[PET-OMat-S (machine-learned potential)] CsHS3 [P21]: bulk modulus B_0 = 6 GPa
[GW (G0W0@HSE06)] Mg2GeO4 [I-42m]: calculated E_g = 6.81 eV [measured: Mg2GeO4 (spinel, Fd-3m): optical gap 5.1 eV (film, spectroscopic ellipsometry)]
[GGA-PBEsol] ScNbMn2 [P4/mmm]: bulk modulus B_0 = 150 GPa
[PET-OMat-S (machine-learned potential)] V6AlGe [Amm2]: E_form = -0.21 eV atom⁻¹